With DFT-r2SCAN, we obtain for a V_C^× center (next to 6 Nb) in TiNbGaC in P-3m1 (32 atoms per supercell, pure elements as reference) an E_f of 3.0 eV.
With DFT-HSE06, we obtain for Sc2In3N5 in R3m a calculated min. direct gap of 1.781 eV.
Calculations on VSnGe in P3_212 with DFT-r2SCAN yield a heat of formation of 0.1 eV per atom.
Calculations on Al substituting for Sn (next to 3 Ge and 1 Si) in Sn2Ge7Si7 in Pm (1 in 4) with DFT-PBEsol yield a calculated energy gap between occupied and unoccupied states of 0.000 eV.
Calculations on Ca2Cu4SiAs3 in P-4m2 with DFT-r2SCAN yield a cell volume per atom of 17 Å³ per atom.
With r²SCAN+SOC, we obtain for HfZr2N (010) in Immm (film 6.6 angstroms in thickness) a surface energy of 1.8 J m-2.
With DFT-PBEsol, we obtain for La2Pd6Al (10-11) in R-3m (film 9.6 angstroms in thickness) a density of states within about 0.2 eV of the Fermi energy of 0.365 states/eV per atom.
Calculations on a Bi_Ni center in HfNi2Si2 in I4/mmm (1-in-10 replacement) with DFT-HSE06 yield a substitution energy of 5.6 eV.
With HSE12, we obtain for a N_O center (site 1 of 3) in B-V2O5 (10% N doping) a total magnetization of the cell of 1 μB and a largest on-site spin moment of 0.787 μB.
With DFT-HSE06, we obtain for a P_B center (9-fold site) in Ta3B4 in Immm (1-in-20 replacement) a density of states within about 0.4 eV of the Fermi energy of 0.251 states/eV per atom.
With r²SCAN+SOC, we obtain for a Hg_Al center (site 4 of 6) in Ru2NiAgAl6 in C2 (1-in-18 replacement) a density of states within about 0.4 eV of the Fermi energy of 0.229 states/eV per atom.
Calculations on Na substituting for Cu in LaCuO3 in R-3c (1 in 8) with DFT-r2SCAN yield a density of states within about 0.4 eV of the Fermi energy of 0.198 states/eV per atom.
Calculations on a neutral Nb-on-Al antisite (next to 8 Al, 1 Nb, 1 Ti and 2 W) in TiNb2WAl12 in Cmm2 (48-atom cell, from the pure elements) with DFT-r2SCAN yield an E_f of 1.0 eV.
Calculations on a B_C center (site 1 of 4) in Hf7TiC8 in P4/mmm (1-in-16 replacement) with rev-vdW-DF2 (remark: doubtful: it includes the strain energy of another functional's geometry) yield a substitution energy of 1.2 eV.
Calculations on ScRhTe in F-43m with DFT-r2SCAN yield a cell volume per atom of 21 Å³ per atom.
Calculations on a Sb_Al center (6-fold site) in Cu2Al3 in P-3m1 (1-in-18 replacement) with MN15-L yield a density of states within about 0.4 eV of the Fermi energy of 0.248 states/eV per atom.